According to r2SCAN-D4/SMD//B3LYP-D4, the breaking of the Si-N bond by F⁻(aq) in silicon nitride modeled as the cluster Si(NH₂)₂F-NHSiH₃ (microsolvated by 4 additional waters, etchant at 1 mol L⁻¹, second alternative to the lowest-energy path found, associative mechanism) (remark: this method missed its lab check; ωB97M-V's Si-N barriers are far below those from measured etch rates) has a ΔG‡ at 25 °C (maximum rise in G from the reactants or any prior minimum) of 73.1 kJ/mol.
At the r2SCAN-D4/SMD//B3LYP-D4 level, Si–H oxidation in Si(GeH₃)F₂–H (SiGe model cluster) by HO₂⁻(aq) (with 3 more explicit water molecules and 1 mol dm⁻³ etchant, oxidation in more than one step, not the most favourable route found) (remark: this method missed its lab check; rough, as a constrained structure stands in for a saddle) shows a ΔG‡ at 25 °C (maximum rise in G from the reactants or any prior minimum) of 21.8 kJ/mol.
According to ωB97M-V/SMD//B3LYP-D4, the hydrolysis of the Si–H bond of SiHF₂-H in water (extra explicit H2O: 3, medium: pure water, path: associative, not the lowest found) (remark: this method missed its lab check; rough, as a constrained structure stands in for a saddle) has a ΔG‡ at 25 °C (maximum rise in G from the reactants or any prior minimum) of 69.1 kJ/mol.
According to r2SCAN-D4/SMD//B3LYP-D4, H₃PO₄-mediated water attack that cleaves the Si–O bond of Si(CH₃)₂(OH)-OSi(OH)₃ (a molecular model of a low-κ organosilicate) in aqueous solution (explicit solvation by 3 further H2O, 1 mol dm⁻³ etchant, direct mechanism involving no adduct, as an alternative to the lowest route found) (remark: this method missed its lab check) has a ΔG‡ at 25 °C (maximum rise in G from the reactants or any prior minimum) of 101.5 kJ/mol.